Simulation summary

1. trigonal Ti$_{2}$C [R$\bar{3}$m], partner: Ru(0001): r2SCAN+rVV10 interfacial adhesion work W$_{adh}$ with Ru(0001) at the r²SCAN+rVV10 level 5.43 J/m², W$_{ad}$/W$_{coh}$ with Ru(0001) (r²SCAN+rVV10) 0.84, γ$_{int}$ with Ru(0001) (r²SCAN+rVV10) -0.02 J/m²
2. V2CrC3 [P-6m2], partner: Ru(0001): r2SCAN+rVV10 interfacial adhesion work W$_{adh}$ with Ru(0001) at the r²SCAN+rVV10 level 5.04 J/m², W$_{ad}$/W$_{coh}$ with Ru(0001) (r²SCAN+rVV10) 0.78
3. Ti9C4 [P31m], partner: Ru(0001): r2SCAN+rVV10 interfacial adhesion work W$_{adh}$ with Ru(0001) at the r²SCAN+rVV10 level 5.84 J/m², W$_{ad}$/W$_{coh}$ with Ru(0001) (r²SCAN+rVV10) 0.91
4. V2WC2 [P63mc], partner: Ru(0001): r2SCAN+rVV10 interfacial adhesion work W$_{adh}$ with Ru(0001) at the r²SCAN+rVV10 level 5.71 J/m²